- one hydrogen atom at an oxygen vacancy site in amorphous InGaZnO4 with a low density of 5.53 g/cm³, charge +1, with H bonded to In at 1.88 Å, In at 1.92 Å, and 2.74 Å from the nearest O: r2SCAN meta-GGA (remark: a learned potential made the glass; this method's wavenumbers just missed their lab check) highest harmonic wavenumber of H 1381 cm-1, Bader charge of H -0.43 e